LDA run on monoclinic VHf₂Se₄S₂ in C2/m, No. 12 (remark: doubtful: it includes the strain energy of another functional's geometry) finished: E_form = -1.25 eV atom⁻¹
LDA run on cubic Na₃PoF in Pm3̄m, No. 221, V_Na⁰, 40-site supercell, all Δμ = 0 relative to the elemental phases finished: defect formation energy = 2.13 eV
r²SCAN run on CaCrF5 in C2/c finished: calculated energy gap = 2.29 eV
r²SCAN run on triclinic Lu₆In₂S₁₁O in P1, No. 1 finished: calculated energy gap = 2.23 eV
HSE run on tetragonal CsPb₂F₅ (cesium lead fluoride) in I4/mmm, No. 139, (100) face, 7.1 Å thick (remark: doubtful: the cell's symmetry or starting geometry may have kept it from a lower structure) finished: CBM depth below vacuum = 1.82 eV
HISS run on orthorhombic Hf₂NiC (hafnium nickel carbide) in Cmcm, No. 63, (110) face, 13.1 Å thick finished: calculated energy gap = 0.00 eV
GGA-PBEsol run on tetragonal CrGa₃ intermetallic in P4₂/mnm, No. 136, Ga_Cr⁰, supercell size: 32 atoms (remark: doubtful: the moment doesn't fit the electron count, so bands are partly filled on this k-mesh) finished: net spin magnetic moment per cell = 0.586 μ_B, largest local magnetic moment (spin contribution) = 0.163 μ_B
GGA-PBEsol run on platinum monoboride, (112̄0)-oriented slab, t ≈ 9 Å, outermost Pt atoms replaced with Ni finished: average distance from each atom to its closest neighbor = 1.931 angstrom, thickness between the outermost atoms = 7.096 angstrom, distance from a substituted site to the nearest host atom in the film = 1.948 angstrom
LDA run on trigonal Zr₄Sb₂AsP in P3̄m1, No. 164, V_Zr⁰ (3-fold site), 32-site supercell, all Δμ = 0 relative to the elemental phases (remark: doubtful: it includes the strain energy of another functional's geometry) finished: defect formation energy = 4.18 eV
PET-MAD-S 1.6 (machine-learned potential) run on antifluorite dimagnesium carbide finished: K0 = 91 GPa; vs experimental value: bulk modulus 87 GPa (cubic)
GGA-PBEsol run on tetragonal Ti₃Cu₂Al intermetallic in P4/mmm, No. 123 finished: electronic DOS in a window of about ±0.4 eV centered on the Fermi energy = 1.042 states/eV per atom
GGA-PBEsol run on Be2Ru in P63/mmc, (10-10) surface, 3.7 Å film finished: electronic DOS in a window of about ±0.2 eV centered on the Fermi energy = 0.666 states/eV per atom
SG4 run on tetragonal BaSrSO in I4̄m2, No. 119 (remark: doubtful) finished: hole effective mass (harmonic mean over directions) = 0.700 m₀
r2SCAN+rVV10 run on WMoO6 in Pm, sheet, 1 layer finished: E_form = -2.14 eV atom⁻¹
r²SCAN run on monoclinic MgCu₂SiSe₃Te in Cm, No. 8, (010) face, 4.1 Å thick finished: surface energy = 0.44 J/m2
rVV10 run on monoclinic MgPbBr₄ (magnesium lead bromide) in P2/m, No. 10, ultrathin sheet, 2L finished: hole effective mass (harmonic mean over directions) = 0.872 m₀
HSE run on rhombohedral CdTlN₃O₆ in R3, No. 146 finished: calculated widest gap in the density of states around EF = 3.949 eV, calculated E_gap (HOMO-LUMO) = 3.949 eV
r²SCAN run on monoclinic MnVSe₃ (manganese vanadium selenide) in Pm, No. 6, Vac_Se⁰ (next to 3 V), 30-site supercell, all Δμ = 0 relative to the elemental phases (remark: doubtful: it includes the strain energy of another functional's geometry) finished: defect formation energy = 1.94 eV
r2SCAN+SOC run on cubic AuBi intermetallic in Fm3̄m, No. 225, (110) face, 10.3 Å thick finished: surface energy = 0.59 J/m2
HSE12 run on tetragonal In₂AlN₃ (indium aluminum nitride) in I4̄m2, No. 119, (100) face, 6.7 Å thick finished: calculated energy gap = 1.91 eV
r²SCAN run on Ir2Ni3Cu3Al8 in P4mm finished: electronic DOS in a window of about ±0.4 eV centered on the Fermi energy = 0.325 states/eV per atom
GGA-PBEsol run on tetragonal magnesium boron nitride in P4/mmm, No. 123 finished: median optical transition energy = 6.255 eV
r²SCAN run on tetragonal Be₁₂Au intermetallic in I4/mmm, No. 139 finished: electronic DOS in a window of about ±0.4 eV centered on the Fermi energy = 0.223 states/eV per atom
MACE-MPA-0 (machine-learned potential) run on CrNi9Cu2 in P4/mmm, neutral Ni-on-Cr antisite, 48-atom cell, from the pure elements finished: defect formation energy = 0.33 eV